Calculated properties

Sr2SnSe4 (Ama2) by HSE06 hybrid DFT → HSE06 maximum zone-center phonon frequency without the non-analytical term correction 250 cm^-1, HSE06 Raman efficiency of the most intense line above 50 cm⁻¹ 2500.1 10⁻⁹ per cm and steradian, HSE06 differential Raman cross section per unit volume summed over all non-LO lines above 50 cm⁻¹ 5080.2 10⁻⁹ per cm and steradian, integrated intensity of the strongest Raman mode normalized to the total spectral area, calculated with HSE06 49 %, HSE06 Raman shift of the most intense line 195 cm^-1
Mn1 S3 V1 (P$\bar{1}$), wavelength: 633, thickness: 10 by r2SCAN meta-GGA (remark: only rough, in a semimetal) → median-to-maximum ratio of the plasma frequencies along the three principal axes 0.65
Hf2 N3 Sc1 (C2/m) by r2SCAN, for the best-conducting or the mean polarisation → lowest plasmon energy ħω_p (highest-conductivity or averaged polarization) 2.84 eV
(201)-oriented As2 Se2 Te1 surface (C2/m) by r2SCAN+rVV10 → surface energy σ 0.21 J/m²
Co1 F6 Mg1 (R$\bar{3}$) by r2SCAN meta-GGA → volumetric mass density 3.36 g cm⁻³, signed distance to the hull of all other phases (positive above) 2 meV per atom, cohesive energy per atom 4.03 eV/atom
Ge1 In2 N4 Zn1 (I$\bar{4}$2m) by HSE06+D3 → ΔH$_{f}$ -0.13 eV/atom
Ag1 Cd3 (P$\bar{6}$m2) by r2SCAN, from the Fermi surface → average plasma frequency 7.75 eV
Na2Ga2GeS6 (Fdd2) by r2SCAN meta-GGA → volumetric mass density 2.86 g cm⁻³, signed distance to the hull of all other phases (positive above) -28 meV per atom, cohesive energy per atom 3.63 eV/atom; vs experiment: density = 2.918 g/cm³ (orthorhombic, calculated from X-ray cell)